Calculated properties

Formula; Case; Functional; Remark; Atoms-in-molecules (AIM) charge on N in the ground state [e]; Bader atomic charge q(N) in the core-hole final state, hole charge counted [e]; ΔN_Bader of the adsorbate (core-hole state minus ground state, overestimates charge transfer)
amorphous InGaZnO4 with a surface OH density of 6.9 nm⁻²; "N atom (in C4H12N2Zr; bonded to 2 C and Zr, and to Ga of the surface) of the adsorbed product of the step O-H* + O-Zr(NMe2)3* → (O)2Zr(NMe2)2* + HNMe2 (earlier: Zr(NMe2)4 binds at O-H and loses NMe2 as HNMe2), coverage 0.86 per nm²"; r²SCAN on r²SCAN+rVV10 geometries; "one small patch, and a learned potential made the glass; the surface is metastable, as it has a lower form; the product may have lower forms"; -1.22; -1.18; 0.33
bare Si(100), with buckled dimers (p(2×2)); "N atom (in C4H12NSi; bonded to 2 C and Si, and to Si of the surface) of reacted SiH2(NEt2)2 (split into C4H12NSi (on Si) and C4H10N (on Si)), coverage 0.42 per nm²"; r²SCAN on r²SCAN+rVV10 geometries; other products may be lower; -1.61; -1.38; 0.43